DFT results

tetragonal Sc₅Bi₄Se (space group I4/mmm) / r²SCAN+rVV10 / incompressibility 69 GPa
orthorhombic Li₁₀BaMg₂ (space group Fmmm) / r²SCAN / incompressibility 15 GPa
cubic ordered ZnTe₀.₇₅S₀.₂₅ (space group P-43m) / r²SCAN+rVV10 / incompressibility 57 GPa
monoclinic AgZn₂GaSe₄ (space group Cm) / r²SCAN+rVV10 / incompressibility 60 GPa
orthorhombic CaMnSnO₄ (space group Imma) / r²SCAN+U / incompressibility 122 GPa
rhombohedral MgZrO₃ (space group R3c) / r²SCAN / incompressibility 161 GPa
tetragonal LaRh₂GeP (space group P4/nmm) / r²SCAN / incompressibility 155 GPa
orthorhombic BaMg₁₀Ag₂ (space group Fmmm) / r²SCAN / incompressibility 39 GPa
cubic Ta₃W₅ (space group Im-3m) / r²SCAN / incompressibility 276 GPa
triclinic ordered ReSe₀.₅S₁.₅ (space group P-1) / r²SCAN+rVV10 / incompressibility 57 GPa
Ti6RhGa5 (space group Immm) / r²SCAN / incompressibility 132 GPa
Nb8V (space group I4/mmm) / r²SCAN / incompressibility 163 GPa
monoclinic Ho₃Sc₂S₇ (space group Cm) / r²SCAN / incompressibility 89 GPa
monoclinic CaNiAs₂O₇ (space group P2₁/c) / r²SCAN+U / incompressibility 88 GPa
cubic HoAl₃ (space group Pm-3m) / r²SCAN / incompressibility 85 GPa
tetragonal CaB₂C₂ (space group I4/mcm) / r²SCAN+rVV10 / incompressibility 145 GPa